{"compound": "rhombohedral SnBaPCl", "space_group": "R3m", "system": "two-dimensional structure, 2L", "method": "optB88-vdW", "remark": "doubtful: so small a gap may close between the k-points", "calculated electronic band gap [eV]": 0.02}